Relaxed structures from a DFT study of interstitial Cu at the P core of the Lomer edge dislocation in InP (F-43m)

They can include metastable forms and reference structures, such as a clean host or a free molecule. Learned potentials proposed many of the starting structures, and made any amorphous part.

The defect in the dipole's cell (CuIn280P280, charge +1), relaxed in r2SCAN:
561
Lattice="20.6708 -20.9767 -2.0937 20.6722 20.9767 2.0832 0 0 16.707" pbc="T T T"
In 29.57 -6.614 -0.05
In 33.818 -6.615 -0.051
In 20.702 -18.761 -0.006
P 22.861 -17.26 -0.006
P 18.729 -17.208 -0.007
In 21.26 -12.774 -0.006
In 25.391 -12.806 -0.004
In 17.207 -12.642 -0.007
In 13.132 -12.441 -0.006
P 23.348 -11.261 -0.007
P 27.562 -11.345 -0.008
P 19.285 -11.2 -0.006
P 11.022 -11.091 -0.005
P 15.233 -11.094 -0.006
In 8.951 -6.915 -0.004
In 13.093 -6.914 -0.005
In 17.189 -6.832 -0.006
In 21.199 -6.74 -0.007
In 25.354 -6.732 -0.015
P 11.022 -5.534 -0.004
P 6.932 -5.433 -0.003
P 15.112 -5.433 -0.005
P 19.127 -5.227 -0.006
P 23.238 -5.224 -0.007
P 27.405 -5.159 -0.018
P 35.982 -5.16 -0.019
P 31.694 -5.039 -0.032
In 9.653 -1.226 -0.004
In 12.392 -1.227 -0.003
In 1.569 -0.767 -0.002
In 5.725 -0.849 -0.001
In 16.32 -0.849 -0.005
In 20.475 -0.767 -0.006
In 24.682 -0.727 -0.011
In 38.705 -0.727 -0.015
In 28.967 -0.633 -0.019
In 34.421 -0.633 -0.02
P 11.023 9.581 2.04
P 20.232 -20.208 2.082
In 23.12 -15.787 2.082
In 19 -15.741 2.082
P 25.281 -14.313 2.083
P 21.111 -14.25 2.082
P 17.119 -14.077 2.082
In 19.299 -9.754 2.082
In 23.364 -9.762 2.081
In 27.511 -9.841 2.102
In 11.022 -9.687 2.083
In 15.219 -9.69 2.082
P 8.921 -8.321 2.085
P 13.123 -8.321 2.083
P 17.276 -8.252 2.083
P 25.462 -8.25 2.081
P 21.32 -8.218 2.082
P 29.637 -8.166 2.071
In 11.022 -4.126 2.084
In 7.065 -4.016 2.085
In 14.98 -4.017 2.083
In 18.896 -3.765 2.082
In 23.012 -3.736 2.08
In 27.257 -3.638 2.063
In 36.131 -3.639 2.061
In 31.694 -3.482 2.055
P 9.072 -2.575 2.084
P 12.973 -2.576 2.085
P 5.255 -2.28 2.087
P 16.789 -2.28 2.084
P 20.881 -2.22 2.082
P 25.041 -2.2 2.078
P 38.346 -2.2 2.075
P 29.365 -2.106 2.072
P 34.023 -2.106 2.071
In 8.502 2.002 2.086
In 13.543 2.002 2.085
In 4.209 2.177 2.087
In 17.836 2.177 2.083
In 22.014 2.215 2.082
In 26.106 2.256 2.078
In 37.283 2.256 2.075
In 29.918 2.768 2.076
In 33.47 2.768 2.075
P 11.022 3.202 2.085
P 6.457 3.607 2.086
P 15.588 3.607 2.084
P 19.856 3.716 2.083
P 23.987 3.768 2.081
P 27.81 4.077 2.078
P 35.578 4.077 2.076
P 31.694 4.48 2.077
In 8.932 7.986 2.083
In 13.113 7.985 2.082
In 17.326 8.17 2.086
In 21.457 8.202 2.082
In 25.509 8.334 2.08
In 29.585 8.535 2.078
P 15.154 9.631 2.084
P 19.368 9.715 2.083
P 23.432 9.777 2.081
P 27.483 9.883 2.079
In 25.528 14.146 2.08
In 17.363 14.244 2.076
In 21.518 14.237 2.081
P 23.59 15.749 2.082
P 19.479 15.752 2.083
Cu 31.693 -7.223 2.685
P 31.694 -5.117 4.108
In 20.702 -18.762 4.171
P 22.86 -17.261 4.171
P 18.728 -17.209 4.17
In 21.259 -12.775 4.17
In 25.385 -12.813 4.174
In 17.207 -12.642 4.17
In 13.132 -12.441 4.17
P 27.559 -11.36 4.192
P 23.348 -11.261 4.171
P 19.285 -11.2 4.171
P 11.022 -11.091 4.171
P 15.233 -11.093 4.17
In 8.952 -6.915 4.173
In 13.092 -6.915 4.171
In 17.186 -6.832 4.171
In 21.193 -6.741 4.171
In 25.332 -6.739 4.176
P 11.022 -5.532 4.173
P 6.934 -5.432 4.173
P 15.111 -5.433 4.172
P 19.123 -5.226 4.171
P 23.228 -5.222 4.17
P 27.368 -5.142 4.168
P 36.02 -5.143 4.167
In 9.653 -1.226 4.172
In 12.391 -1.227 4.174
In 1.569 -0.767 4.176
In 5.724 -0.849 4.176
In 16.32 -0.849 4.172
In 20.475 -0.767 4.171
In 24.683 -0.727 4.169
In 38.704 -0.727 4.165
In 28.968 -0.635 4.163
In 34.421 -0.635 4.161
P 7.934 0.616 4.175
P 14.109 0.615 4.173
P 3.753 0.734 4.176
P 18.291 0.734 4.172
P 22.483 0.769 4.17
P 26.701 0.83 4.167
P 36.687 0.831 4.163
P 30.578 1.384 4.164
P 32.81 1.384 4.164
In 11.022 4.789 4.174
In 6.647 5.094 4.176
In 15.398 5.093 4.174
In 19.596 5.19 4.172
In 23.716 5.235 4.169
In 27.697 5.513 4.166
In 35.691 5.513 4.165
In 31.694 5.835 4.165
P 8.919 6.433 4.175
P 13.126 6.433 4.174
P 17.436 6.663 4.174
P 21.605 6.727 4.171
P 25.597 6.899 4.168
P 29.588 7.142 4.166
P 33.8 7.142 4.165
In 11.023 11.033 4.155
In 15.206 11.135 4.194
In 19.353 11.214 4.171
In 23.418 11.223 4.169
In 27.497 11.287 4.168
P 17.254 12.726 4.172
P 25.441 12.725 4.168
P 13.08 12.811 4.165
P 21.396 12.759 4.171
In 19.704 17.24 4.169
In 23.82 17.212 4.17
P 21.835 18.756 4.17
In 29.463 -6.636 4.254
In 33.925 -6.637 4.254
P 29.368 -2.122 6.242
P 34.02 -2.122 6.241
P 20.233 -20.207 6.26
In 23.12 -15.787 6.26
In 19 -15.741 6.258
P 25.279 -14.315 6.263
P 21.111 -14.25 6.259
P 17.119 -14.077 6.258
In 19.293 -9.754 6.26
In 23.354 -9.762 6.262
In 27.528 -9.807 6.28
In 11.022 -9.687 6.26
In 15.217 -9.69 6.259
P 8.922 -8.32 6.261
P 13.122 -8.32 6.26
P 17.272 -8.252 6.26
P 25.445 -8.256 6.263
P 21.312 -8.218 6.26
P 29.607 -8.218 6.285
In 11.022 -4.125 6.261
In 7.066 -4.017 6.262
In 14.979 -4.017 6.261
In 18.895 -3.765 6.26
In 23.01 -3.736 6.262
In 27.248 -3.642 6.274
In 36.14 -3.642 6.272
In 31.694 -3.523 6.253
P 9.072 -2.575 6.261
P 12.973 -2.576 6.263
P 5.256 -2.28 6.264
P 16.788 -2.279 6.261
P 20.879 -2.22 6.26
P 25.038 -2.199 6.26
P 38.35 -2.199 6.256
In 8.502 2.002 6.264
In 13.542 2.001 6.262
In 4.209 2.177 6.265
In 17.836 2.177 6.261
In 22.014 2.215 6.259
In 26.106 2.255 6.256
In 37.282 2.255 6.253
In 29.918 2.768 6.253
In 33.47 2.768 6.252
P 11.022 3.202 6.264
P 6.457 3.607 6.265
P 15.588 3.607 6.263
P 19.856 3.716 6.26
P 23.988 3.767 6.257
P 27.81 4.077 6.254
P 35.578 4.077 6.252
P 31.694 4.479 6.253
In 8.937 7.98 6.27
In 13.108 7.979 6.269
In 17.331 8.163 6.265
In 21.458 8.202 6.259
In 25.509 8.334 6.256
In 29.585 8.536 6.254
P 11.023 9.579 6.284
P 15.157 9.617 6.284
P 19.369 9.715 6.261
P 23.432 9.777 6.257
P 27.483 9.883 6.256
In 25.531 14.145 6.257
In 17.385 14.237 6.268
In 21.524 14.236 6.26
P 19.488 15.755 6.26
P 23.593 15.75 6.259
In 20.703 -18.761 8.348
P 22.861 -17.26 8.349
P 18.728 -17.209 8.345
In 21.258 -12.775 8.348
In 17.206 -12.643 8.347
In 13.131 -12.442 8.347
P 23.344 -11.263 8.349
P 19.283 -11.201 8.348
P 11.022 -11.091 8.348
P 15.232 -11.094 8.347
In 13.092 -6.914 8.348
In 17.187 -6.831 8.348
In 21.197 -6.74 8.348
P 11.022 -5.533 8.35
P 15.111 -5.433 8.349
P 19.125 -5.227 8.348
P 23.234 -5.224 8.348
P 27.41 -5.172 8.347
P 35.977 -5.172 8.346
P 31.694 -5.069 8.339
In 9.654 -1.227 8.349
In 16.319 -0.849 8.35
In 20.475 -0.766 8.349
In 24.682 -0.726 8.349
In 38.705 -0.726 8.345
In 28.975 -0.643 8.337
In 34.414 -0.643 8.335
P 18.291 0.735 8.349
P 22.483 0.77 8.348
P 26.704 0.827 8.341
P 36.684 0.828 8.338
P 30.578 1.382 8.339
P 32.81 1.382 8.339
In 19.597 5.189 8.349
In 23.716 5.235 8.346
In 27.698 5.513 8.342
In 35.691 5.514 8.341
In 31.694 5.836 8.341
P 21.606 6.727 8.347
P 25.597 6.899 8.344
P 29.588 7.142 8.342
P 33.8 7.142 8.341
In 23.424 11.223 8.347
In 27.499 11.286 8.345
P 25.445 12.725 8.345
P 21.405 12.759 8.348
In 23.822 17.212 8.348
P 21.837 18.757 8.348
In 25.388 -12.809 8.352
P 27.55 -11.356 8.359
In 8.952 -6.915 8.35
In 25.35 -6.733 8.351
In 29.573 -6.646 8.364
In 33.815 -6.645 8.364
P 6.933 -5.433 8.35
In 12.392 -1.226 8.351
In 1.569 -0.767 8.353
In 5.725 -0.849 8.353
P 7.935 0.615 8.353
P 14.11 0.616 8.351
P 3.754 0.735 8.354
In 11.022 4.79 8.355
In 6.648 5.095 8.355
In 15.397 5.094 8.353
P 8.919 6.432 8.36
P 13.126 6.432 8.36
P 17.437 6.661 8.354
In 11.023 11.172 8.353
In 15.189 11.169 8.372
In 19.363 11.214 8.352
P 17.272 12.72 8.354
P 13.11 12.758 8.379
In 19.707 17.24 8.351
P 20.232 -20.207 10.436
In 23.121 -15.786 10.437
In 19 -15.742 10.434
P 21.11 -14.251 10.436
P 25.279 -14.314 10.44
P 17.118 -14.078 10.435
In 19.294 -9.754 10.436
In 23.359 -9.76 10.436
In 27.542 -9.797 10.441
In 11.022 -9.687 10.437
In 15.217 -9.69 10.436
P 8.922 -8.32 10.438
P 13.122 -8.32 10.437
P 17.272 -8.252 10.436
P 25.449 -8.255 10.436
P 21.313 -8.218 10.436
P 29.619 -8.208 10.44
In 11.022 -4.126 10.438
In 7.066 -4.016 10.438
In 14.98 -4.017 10.438
In 18.896 -3.764 10.436
In 23.013 -3.736 10.436
In 27.258 -3.652 10.433
In 36.13 -3.652 10.431
In 31.694 -3.497 10.422
P 9.072 -2.575 10.438
P 12.973 -2.576 10.44
P 5.256 -2.28 10.441
P 16.789 -2.279 10.438
P 20.88 -2.22 10.436
P 25.044 -2.203 10.434
P 38.343 -2.203 10.43
P 29.365 -2.111 10.426
P 34.023 -2.112 10.425
In 8.503 2.003 10.442
In 13.541 2.003 10.441
In 4.21 2.178 10.443
In 17.835 2.178 10.438
In 22.013 2.216 10.436
In 26.107 2.255 10.429
In 37.282 2.255 10.426
In 29.918 2.767 10.428
In 33.47 2.767 10.428
P 11.022 3.202 10.443
P 6.458 3.608 10.443
P 15.587 3.607 10.441
P 19.856 3.716 10.438
P 23.988 3.767 10.433
P 27.81 4.077 10.43
P 35.578 4.077 10.429
P 31.694 4.479 10.428
In 8.942 8.005 10.443
In 13.103 8.005 10.442
In 17.329 8.167 10.443
In 21.459 8.201 10.436
In 25.51 8.333 10.433
In 29.585 8.535 10.431
P 11.023 9.608 10.436
P 19.372 9.713 10.439
P 23.434 9.776 10.435
P 27.484 9.882 10.433
In 25.53 14.146 10.434
In 17.367 14.244 10.442
In 21.52 14.237 10.437
P 19.482 15.753 10.438
P 23.592 15.75 10.436
P 15.166 9.621 10.451
In 20.703 -18.761 12.524
P 22.861 -17.26 12.526
P 18.729 -17.208 12.523
In 21.259 -12.775 12.524
In 25.392 -12.804 12.526
In 17.206 -12.643 12.524
In 13.131 -12.442 12.524
P 23.346 -11.262 12.524
P 27.553 -11.348 12.528
P 19.283 -11.201 12.524
P 11.022 -11.092 12.525
P 15.232 -11.094 12.524
In 8.952 -6.914 12.527
In 13.093 -6.915 12.525
In 17.188 -6.831 12.525
In 21.198 -6.739 12.523
In 25.353 -6.731 12.52
In 29.58 -6.638 12.514
In 33.808 -6.638 12.514
P 11.022 -5.533 12.526
P 6.933 -5.432 12.527
P 15.112 -5.433 12.526
P 19.126 -5.227 12.525
P 23.236 -5.223 12.523
P 27.412 -5.17 12.518
P 35.975 -5.17 12.517
P 31.694 -5.053 12.509
In 9.652 -1.226 12.527
In 12.39 -1.228 12.528
In 1.568 -0.767 12.53
In 5.725 -0.849 12.529
In 16.319 -0.849 12.526
In 20.476 -0.767 12.525
In 24.682 -0.728 12.52
In 38.705 -0.728 12.517
In 28.966 -0.634 12.512
In 34.422 -0.634 12.51
P 7.934 0.616 12.53
P 14.108 0.614 12.528
P 3.753 0.734 12.53
P 18.291 0.734 12.526
P 22.483 0.77 12.524
P 26.699 0.832 12.518
P 36.689 0.832 12.515
P 30.578 1.384 12.517
P 32.81 1.385 12.516
In 11.022 4.799 12.529
In 6.651 5.101 12.529
In 15.394 5.1 12.527
In 19.596 5.19 12.527
In 23.717 5.234 12.522
In 27.698 5.512 12.519
In 35.691 5.513 12.518
In 31.694 5.834 12.516
P 8.921 6.442 12.53
P 13.124 6.442 12.529
P 17.437 6.662 12.53
P 21.607 6.726 12.524
P 25.598 6.899 12.521
P 29.589 7.141 12.519
P 33.8 7.141 12.518
In 11.023 11.171 12.525
In 15.175 11.179 12.534
In 19.358 11.217 12.526
In 23.423 11.223 12.523
In 27.499 11.286 12.522
P 17.267 12.721 12.527
P 25.444 12.725 12.522
P 13.097 12.769 12.533
P 21.403 12.758 12.525
In 19.704 17.241 12.525
In 23.821 17.212 12.525
P 21.836 18.756 12.524
P 20.233 -20.207 14.612
In 23.122 -15.785 14.614
In 19.001 -15.741 14.612
P 25.282 -14.311 14.614
P 21.111 -14.249 14.613
P 17.119 -14.077 14.612
In 19.295 -9.754 14.612
In 23.358 -9.76 14.61
In 27.542 -9.792 14.608
In 11.022 -9.687 14.613
In 15.217 -9.69 14.612
P 8.922 -8.321 14.615
P 13.122 -8.32 14.614
P 17.273 -8.252 14.613
P 25.449 -8.254 14.609
P 21.314 -8.218 14.612
P 29.618 -8.2 14.602
In 11.023 -4.126 14.615
In 7.065 -4.017 14.616
In 14.98 -4.017 14.614
In 18.897 -3.765 14.613
In 23.014 -3.737 14.611
In 27.256 -3.645 14.598
In 36.132 -3.646 14.596
In 31.694 -3.482 14.583
P 9.072 -2.576 14.615
P 12.973 -2.577 14.616
P 5.256 -2.28 14.618
P 16.79 -2.28 14.614
P 20.881 -2.221 14.613
P 25.042 -2.2 14.608
P 38.345 -2.2 14.605
P 29.362 -2.105 14.6
P 34.026 -2.105 14.599
In 8.503 2.004 14.617
In 13.541 2.004 14.615
In 4.211 2.178 14.618
In 17.835 2.179 14.613
In 22.013 2.216 14.612
In 26.105 2.256 14.608
In 37.283 2.257 14.604
In 29.918 2.768 14.605
In 33.47 2.768 14.604
P 11.022 3.204 14.616
P 6.458 3.609 14.616
P 15.587 3.608 14.614
P 19.855 3.717 14.615
P 23.987 3.768 14.611
P 27.81 4.077 14.608
P 35.578 4.077 14.606
P 31.694 4.48 14.606
In 8.942 8.008 14.616
In 13.104 8.008 14.615
In 17.325 8.172 14.616
In 21.458 8.202 14.612
In 25.51 8.333 14.61
In 29.585 8.534 14.608
P 11.023 9.607 14.611
P 15.163 9.628 14.62
P 19.371 9.714 14.614
P 23.433 9.776 14.611
P 27.484 9.882 14.61
In 25.53 14.146 14.61
In 17.364 14.245 14.612
In 21.518 14.237 14.612
P 23.591 15.75 14.612
P 19.481 15.753 14.613
P 7.935 0.615 16.705
P 14.109 0.616 16.703
P 3.753 0.734 16.706
P 18.291 0.735 16.701
P 22.483 0.77 16.7
P 26.7 0.832 16.696
P 36.689 0.832 16.693
P 30.578 1.386 16.694
P 32.81 1.386 16.693
In 11.022 4.794 16.704
In 6.649 5.097 16.705
In 15.397 5.096 16.702
In 19.595 5.192 16.703
In 23.715 5.235 16.699
In 27.697 5.513 16.696
In 35.691 5.513 16.695
In 31.694 5.834 16.695
P 8.919 6.436 16.699
P 13.127 6.435 16.698
P 17.434 6.665 16.705
P 21.605 6.727 16.701
P 25.597 6.899 16.698
P 29.589 7.141 16.697
P 33.8 7.141 16.696
In 11.023 11.186 16.682
In 15.175 11.185 16.7
In 19.359 11.216 16.7
In 23.422 11.223 16.699
In 27.499 11.286 16.698
P 17.268 12.722 16.7
P 25.444 12.725 16.699
P 13.098 12.777 16.695
P 21.403 12.759 16.701
In 19.703 17.24 16.7
In 23.82 17.212 16.701
P 21.835 18.756 16.701
